{"formula": "unsupported ultrathin film of rutile-phase TiO2 (P42/mnm) consisting of 6 cation planes parallel to (110)", "case": "1 Y_Ti and 1 H_i in a bare 2×1 cell of 38 Å², dopants in the first subsurface cation layer", "xc": "r²SCAN+rVV10", "remark": "not checked against measurements", "solution energy (taking up bixbyite Y2O3 and H2O and giving off rutile TiO2) [eV per Y]": 0.599, "change in vacuum-level offset upon doping (face nearer the dopants minus far face) [eV]": 0.19}
{"formula": "free-standing HfO2 slab (parent phase: monoclinic P21/c, orientation: (001), cation layers: 6)", "case": "1 Y_Hf and 1 H_i in a bare 2×1 cell of 53 Å², dopants in the first subsurface cation layer", "xc": "LDA on r²SCAN+rVV10 geometries", "remark": "not checked against measurements; includes a move of the H to the surface", "solution energy, taking up bixbyite Y2O3 and H2O and giving off monoclinic HfO2 [eV per Y]": -1.065, "change in vacuum-level offset upon doping (face nearer the dopants minus far face) [eV]": -0.96}